cubic Al (100)/cubic HoHg (100) by r2SCAN+rVV10 → work of separation 2.53 J m-2, shortest nearest-neighbour distance across the interface 2.91 Å, ΔΦ (film relative to the substrate) 0.893 eV
TiSi2 (001) [Fddd]/cubic VIr3 (111) by r2SCAN+rVV10 → work of separation 5.13 J m-2, shortest nearest-neighbour distance across the interface 2.45 Å, ΔΦ (film relative to the substrate) -1.67 eV
trigonal Sb2Te (0001)/cubic Sr3BiN (110) by r2SCAN+rVV10 (remark: this method failed a lab check: work of separation) → work of separation 0.602 J m-2
rhombohedral LaAlO3 (11-20)/tetragonal CuGaSe2 (110), lattice match 2 by r2SCAN+rVV10 → work of separation 1.33 J m-2, shortest nearest-neighbour distance across the interface 1.88 Å, interface dipole (ID) -1.58 eV
cubic TiN (100)/hexagonal ZrB2 (10-11) by r2SCAN+rVV10 → work of separation 2.33 J m-2, shortest nearest-neighbour distance across the interface 2.23 Å, ΔΦ (film relative to the substrate) -1.33 eV
P-1 HfZrO4(001) [baddeleyite (001)] on I23 Bi12GeO20(100) by r2SCAN+rVV10 → work of separation 1.38 J m-2, shortest nearest-neighbour distance across the interface 2.03 Å, interface dipole (ID) 1.12 eV
F-43m ZnS(110) on Fm-3m ThO2(110) by r2SCAN+rVV10 → work of separation 1.35 J m-2, shortest nearest-neighbour distance across the interface 1.97 Å, interface dipole (ID) 2.66 eV
I4/mmm ZrH2(101) on P21/m HfS3(001) by r2SCAN+rVV10 (remark: this method failed a lab check: work of separation) → work of separation 1.29 J m-2
cubic TaC (100)/orthorhombic Rb2S3 (110) by r2SCAN+rVV10 (remark: this method failed a lab check: work of separation) → work of separation 0.481 J m-2
cubic Si (110)/cubic BeTe (110) by r2SCAN+rVV10 → work of separation 1.82 J m-2, shortest nearest-neighbour distance across the interface 2.22 Å, interface dipole (ID) 0.611 eV
tetragonal In (110)/cubic YPtSb (110), lattice match 3 by r2SCAN+rVV10 (remark: this method failed a lab check: work of separation) → work of separation 1.46 J m-2